Simulation summary

We ran r2SCAN+rVV10//rev-vdW-DF2 on CHCHC(O)CCHC* dissociation to CCHC(O)CCHC* + H* at the (110) surface of molybdenum (remark: not checked against measurements) and found that its reaction energy (each species adsorbed separately) is -0.15 eV.
When Sc at the fcc Ir Σ5 (210)[001] symmetric tilt GB (one solute per 0.83 nm² of boundary area) is calculated with PBEsol (remark: the same calculation in r2SCAN missed its lab check), the segregation energy from a substitutional site in bulk Ir (negative if bound) (most stable site) is -0.81 eV.